Compound & Space group & Case & Theory & κl,avg (grain size 50 nm, 300 K, MLIP-BTE) [W/mK] \\
\hline
iron ditelluride (FeTe2) & Pa-3 & temperature: 300, grain: 50 & Boltzmann equation in PET-MAD, on a structure that the potential relaxed and DFT didn't & 5.01 \\
CdCoFe4O8 & F-43m & temperature: 300, grain: 50 & Boltzmann equation in PET-OMat, on a structure that the potential relaxed and DFT didn't & 4.06 \\
LiScPtSn & F-43m & temperature: 300, grain: 50 & Boltzmann equation in PET-MAD, on a structure that the potential relaxed and DFT didn't & 1.95 \\